DFT results

Calculations on the reaction HCO* → CH* + O* on Ru(10-11) with harmonic transition-state theory on RPBE//rev-vdW-DF2 yield a log10(k_f/s⁻¹) at 200 °C of 7.1, a log10(k_f/s⁻¹) at 300 °C of 8.1, a log10(k_f/s⁻¹) at 400 °C of 8.9 and a log10 of the reverse rate coefficient in s⁻¹ per surface site at 300 °C, for unit coverages of the reacting species of -3.7.
With harmonic transition-state theory on optB88-vdW//rev-vdW-DF2, we obtain for decomposition of adsorbed CHNC to adsorbed CH and adsorbed CN on the Ir(111) surface (remark: the same calculation in rev-vdW-DF2 missed its lab check on barriers) a log10(k_f/s⁻¹) at 200 °C of 4.6, a log10(k_f/s⁻¹) at 300 °C of 6.0, a log10(k_f/s⁻¹) at 400 °C of 7.1 and a log10 of the reverse rate coefficient in s⁻¹ per surface site at 300 °C, for unit coverages of the reacting species of -0.4.